wurtzite GaN, Al interstitial defect, in the q = +1 charge state
functional: PBEsol
d_Al–N (3 nearest N): 1.92 Å
Al–N distance (4th nearest N atom): 1.99 Å
d(Al–Ga) to the closest Ga atom: 2.21 Å